With ωB97M-V with measured sublimation enthalpies, we obtain for the reaction MoO2(acac)2(g) + 2 Si2H6(g) → Mo(s) + 2 CH3C(O)CHCCH2(g) + 4 SiO(g) + 7 H2(g) (acac: acetylacetonate) (remark: this method missed its lab check) a reaction enthalpy at 298 K of 7.23 eV. Calculations on molybdenum in an interstitial position (Moᵢ) in ZB gallium arsenide (M_tot = 2 μ_B at q = +2, M_tot = 1 μ_B at q = +1) with DD-r2SCAN yield a mass-weighted displacement ΔQ between the charge states (+2/+1) of 2.57 amu^½ Å and a largest displacement of an atom between the charge states (+2/+1) of 0.12 Å. With harmonic transition-state theory on RPBE//rev-vdW-DF2, we obtain for cleavage of hydrogen from surface-bound CH₃N(CH₃)CH₂CH₂NCH₃, with CH₃N(CH₃)CH₂CHNCH₃ and H both staying adsorbed, on Ni₂Al₃(10-11) terminated by aluminum a log10 of the forward rate constant in s⁻¹ (200 °C) of 0.5, a log10 of the forward rate constant in s⁻¹ (300 °C) of 2.8, a log10 of the forward rate constant in s⁻¹ (400 °C) of 4.5 and a log10 of the backward rate constant in s⁻¹ (300 °C, per site at unit coverages) of -0.8. Calculations on an intermediate in the gas-phase ligand-exchange reaction Zr(CH₃)₂Cl₂ + Al(CH₃)₃ → Zr(CH₃)₃Cl + Al(CH₃)₂Cl (singlet state, old and new bonds both present) with ωB97X-D3(BJ) yield a Al-Cl distance (bond that the reaction forms) of 2.28 Å and a Al-Cl Mayer bond order (bond that the reaction forms) of 0.65. Calculations on the W(110)/w-Al₀.₆₇Sc₀.₃₃N(0001)/W(110) capacitor in short circuit (8 cation planes thick, ordered alloy with zigzag chains of the rarer cation, bcc W strained to fit the film, abrupt single-domain model, polarized from bottom to top, with one N moved from the film's outermost layer into the electrode at the top interface, one per 83 Å², neutral cell, planes counted from the interface that the polarization points away from) with r2SCAN+rVV10 (remark: not checked against measurements) yield a mean cation Bader charge in cation plane 7 of 2.22 e and a mean cation Bader charge in cation plane 8 of 1.89 e. Calculations on the reaction O-Zr(NMe2)3* + H2 → O-ZrH(NMe2)2* + HNMe2 (co-reactant's ligand exchange; following O-H* + Zr(NMe2)4 → O-Zr(NMe2)3* + HNMe2; the grafted Zr is bonded to one O and one OH of the surface) on α-cristobalite SiO2(101) with 4.9 single silanols per nm² (1.63 nm² cell) with r2SCAN+rVV10 (remark: the starting surface has a lower form) yield a length of the new Zr-H bond in the product of 1.96 Å. Calculations on the etch step *AlBr2 + *Br → AlBr3(g) (the Al is an adatom, and takes Br from the terrace) on (110) surface of RuAl with 1.0 terrace Br per nm² (simulation cell with a 1.00 nm² cross-section parallel to the surface) with r2SCAN+rVV10 (remark: r2SCAN+rVV10's magnetism here may be an artefact; the initial surface has a lower form) yield a zero-point correction to the reaction energy (to the separated products) of -0.01 eV. With LAK ΔSCF on r2SCAN geometries, we obtain for a Ga atom (neighbours O at 1.79, 1.88 and 1.88 Å; H at 1.62 Å; nearest metal Ga at 3.09 Å; 1.62 Å from the defect) at an O vacancy holding one H (charge +1; as H on metal; the missing O was bonded to 3 Ga; nearest metals Ga at 1.9 Å, Ga at 2.0 Å, Ga at 2.4 Å, Ga at 2.8 Å and Ga at 3.6 Å) in a-Ga₂O₃ (remark: not checked against measurements; a learned potential made the glass; without the cell's charged background, about 0.2 eV higher per unit of positive charge) a core-level Ga 2p binding-energy shift (relative to its element's mean in the defect-free film) of 0.11 eV. Calculations on an O atom (of a hydroxyl; neighbours Ga at 1.87 Å (which has 4 O), Zn at 2.00 Å (4 O); H at 0.966 Å; 0.97 Å from the defect) at interstitial H (charge +1; as a hydroxyl; nearest metals Ga at 2.4 Å, Zn at 2.6 Å, Ga at 3.2 Å, Zn at 3.4 Å and Zn at 3.6 Å) in amorphous Ga-Zn oxide (Ga:Zn = 1:1) with LAK with a full core hole on r2SCAN geometries (remark: such values missed their lab check; a learned potential made the glass; includes a lasting rearrangement of the glass) yield a shift of the onset of the O K-edge absorption (relative to the same atom without the defect) of 1.52 eV and a shift of the centroid of the O K-edge absorption (relative to the same atom without the defect) of 0.89 eV. Calculations on an O atom (in C5H5MgO3; bonded to 2 O) of the adsorbed product of the step O-Mg(C5H5)* + O3 → O-Mg(C5H5O3)* (earlier: MgCp2 binds at O-H and loses Cp as CpH) on hydroxylated MgO(111) surface with 13.1 bridging OH groups per nm² (adsorbed at a surface density of 1.09 × 10¹⁴ per cm²) with r2SCAN ΔSCF on r2SCAN+rVV10 geometries (remark: its lab check passed, but had no case like this; the product may have lower forms; less sure, as electrons probably drifted into a level that the hole pulls down) yield a core-level O 1s binding energy (from the vacuum level of the adsorbate-free surface, calibrated to one measured line) of 536.97 eV, a core-level O 1s binding-energy shift (relative to the substrate's own line) of 4.74 eV and a final-state (screening) part of the O 1s shift (relative to the substrate's own line) of -0.21 eV. With r2SCAN with semicore states, we obtain for an O atom (bonded to 3 In and 1 Zn at 1.99 to 2.37 Å) in In-Ga-Zn oxide (amorphous, 3:1:1 metal atomic ratio) (quenched sample no. 5, free of defects) (remark: such values missed their lab check; a learned potential made the glass) a quadrupole coupling C_Q of ¹⁷O of -2.72 MHz. Calculations on a substitutional copper impurity at the hafnium site (Cu_Hf) in HfSiO₄ (hafnium silicate) (space group I4₁/amd, No. 141) (charge -2, spin 1/2, about C2v symmetry, nucleus: Si with 4 O at 1.62 to 1.64 Å, 3.51 Å from the atom with the most spin, mean of 2 alike) with HSE06 (remark: the isotropic part lacks core polarization) yield a principal ²⁹Si hyperfine value (smallest in size) of -7.31 MHz, a principal ²⁹Si hyperfine value (middle in size) of -7.43 MHz and a principal ²⁹Si hyperfine value (largest in size) of -10.9 MHz. Calculations on interstitial H in the Cu(100) subsurface (weakest-bound H at 10.2 atoms/nm² (6/cell), most stable site at 2.15–4.3 Å depth, others still adsorbed) with RPBE on rescaled rev-vdW-DF2 geometries (remark: the same calculation in rev-vdW-DF2 missed its lab check on pure metals; metastable, as a structure with another adatom moved lies lower; reference state: metastable, as a structure with another adatom moved lies lower) yield an energy relative to H on the surface of 0.48 eV. Calculations on the reaction Si-O + NH3 → Si-NH2 + H-O of one molecule with one Si-O bond in a-SiOₓ (x = 1.5, Si₄₄O₆₆ model) (at one 1.62 Å bond picked as typical, with the attacked Si bonded to 3 O and 1 Si, and the leaving O to 2 Si at an angle of 150° to the bond, in the product) with r2SCAN+rVV10 (remark: the glass is a bond-switching model; other bonds change too) yield a distance from the attacked Si to the leaving O of 2.80 Å, a distance from the attacked Si to the molecule's N of 1.80 Å, a distance from the molecule's N to the transferred H of 3.29 Å and a distance from the leaving O to the transferred H of 0.97 Å. With r2SCAN, we obtain for an In atom (bonded to 6 O; 2.85 Å from the defect) at interstitial H (charge +1; as a hydroxyl; nearest metals Ga at 2.4 Å, In at 2.5 Å, In at 2.8 Å, In at 2.9 Å and In at 3.0 Å) in In-Ga-Zn oxide (amorphous, 3:2:1 metal atomic ratio) (remark: such values missed their lab check, which had only other elements; a learned potential made the glass) a quadrupole coupling C_Q of ¹¹⁵In of 195 MHz and a field-gradient asymmetry η of 0.52. Calculations on Al substituting for Ir at the coincidence interface of IrAl(110) with O-terminated α-quartz SiO2(0001) (one antisite atom per 1.27 nm², matched at 10:6 surface cells, rotated by 0°, SiO2 strained by 1.4% and -0.6%) with RPBE (remark: not checked against measurements; an idealized interface, with no sites tried inside the SiO2; the partner has distorted) yield a segregation energy from a substitutional site in bulk IrAl (negative if bound) (most stable site) of -4.69 eV. Calculations on HfBr₃(ads) → HfBr₂(ads) + Br(ads) on HfSi(210) (Si termination, b < c < a setting) with rev-vdW-DF2 (remark: the saddle has no imaginary mode on a rigid slab) yield a Hf-Br distance in the transition state (breaking bond) of 3.74 Å, a net Bader charge on the adsorbate in the transition state of -0.52 e and a zero-point correction to the forward barrier of -0.01 eV. With HSE06, we obtain for Ca on Ga's site next to Mg on Ga's site in wurtzite GaN (space group P63mc) (charge 0, spin 1, about C1 symmetry, nucleus: Mg with 4 N at 2.00 to 2.09 Å, part of the defect, 2.09 Å from the atom with the most spin) (remark: the isotropic part lacks core polarization) an isotropic ²⁵Mg hyperfine coupling a of 1.92 MHz and an axial ²⁵Mg hyperfine coupling b (A∥ = a + 2b) of -0.24 MHz. Calculations on a free film of brookite (Pbca) TiO2 (with water at a chemical potential of -1.0 eV from a free molecule's energy at 0 K, from bulk and surface energies alone) with r2SCAN+rVV10 (remark: this method missed its lab check; probably wrong, as the bulk phases come out in the wrong order) yield a thickness above which it is more stable than the rutile (P42/mnm) phase (at that phase's density) of 3.1 nm. Calculations on C on O's site next to Mg on Zr's site in monoclinic ZrO2 (space group P21/c) (charge 0, spin 1, on the O site with 3 Zr at a mean 2.09 Å, about C1 symmetry, nucleus: Zr with 6 O at 2.11 to 2.20 Å and 1 C at 2.36 Å, 2.36 Å from the atom with the most spin) with HSE06 (remark: the isotropic part is numerically unsure by about 3 MHz; the isotropic part lacks core polarization) yield a principal ⁹¹Zr hyperfine value (smallest in size) of -26.0 MHz, a principal ⁹¹Zr hyperfine value (middle in size) of -28.1 MHz and a principal ⁹¹Zr hyperfine value (largest in size) of -43.3 MHz. With transition-state theory with Eckart tunneling on ωB97M-V//ωB97X-D3(BJ), we obtain for the gas-phase ligand exchange Al(CH3CH(CH3)O)(CH3)2 + SiCl(CH3)3 → Al(CH3CH(CH3)O)(CH3)Cl + Si(CH3)4 (remark: not checked against measurements) a log10 of the rate constant in cm³ molecule⁻¹ s⁻¹ (100 °C, high-pressure limit) of -28.4, a log10 of the rate constant in cm³ molecule⁻¹ s⁻¹ (200 °C, high-pressure limit) of -25.9, a log10 of the rate constant in cm³ molecule⁻¹ s⁻¹ (300 °C, high-pressure limit) of -24.3 and a log10 of the rate constant in cm³ molecule⁻¹ s⁻¹ (400 °C, high-pressure limit) of -23.1. With PBE0-D3(BJ)/SMD//B3LYP-D4, we obtain for the aqueous cleavage of the Si-N bond of Si(NH2)2(OH)-NHSiH3 (a cluster model of silicon nitride) by H3PO4 (2 further explicit waters, etchant at 1 mol/L, associative path) (remark: this method missed its lab check) a Gibbs energy of the reactant complex relative to the separated reactants (25 °C) of -31.7 kJ/mol, a Gibbs energy of the first transition state relative to the separated reactants (Si-O forms and H transfer, 25 °C) of 1.4 kJ/mol, a Gibbs energy of the first intermediate relative to the separated reactants (adduct, 25 °C) of -66.8 kJ/mol, a Gibbs energy of the second transition state relative to the separated reactants (Si-O forms, 25 °C) of -26.2 kJ/mol, a Gibbs energy of the second intermediate relative to the separated reactants (adduct, 25 °C) of -42.6 kJ/mol and a Gibbs energy of the third transition state relative to the separated reactants (2 H transfers, 25 °C) of -28.7 kJ/mol. With transition-state theory on rev-vdW-DF2//r2SCAN+rVV10, we obtain for the ligand transfer F* + HI → I* + HF, which hands I to a top Al atom (originally bonded to 4 F and 2 O) on a-AlOF (simulation cell with a 1.39 nm² cross-section parallel to the surface) (remark: r2SCAN+rVV10 missed its lab check on barriers; a higher saddle may lie on the way; a lower path may exist; one site of one small amorphous model; the barrier may be largely the molecule's release from another site; the products lie above the transition state; the starting site has a lower form) a log10 of the rate of crossing the barrier in s⁻¹ (from the gas at 1 Torr, per free site, 150 °C) of -4.0, a log10 of the rate of crossing the barrier in s⁻¹ (from the gas at 1 Torr, per free site, 250 °C) of -2.9, a log10 of the rate of crossing the barrier in s⁻¹ (from the gas at 1 Torr, per free site, 350 °C) of -2.1, a log10 of the rate constant of crossing the barrier in s⁻¹ (from the adsorbed state, 150 °C) of -0.1, a log10 of the rate constant of crossing the barrier in s⁻¹ (from the adsorbed state, 250 °C) of 2.2 and a log10 of the rate constant of crossing the barrier in s⁻¹ (from the adsorbed state, 350 °C) of 3.8. Calculations on In-site-doped In₂O₃ (Ia-3) with [Sc]/([Sc] + [In]) = 1.56% (4.8×10²⁰ cm⁻³) (periodically repeated neutral dopants, site with 6 O neighbors and point symmetry 2, r2SCAN lattice constants of the pristine host, no SOC) with LAK on r2SCAN geometries (remark: not checked against measurements) yield a calculated band gap of the undoped host of 1.917 eV.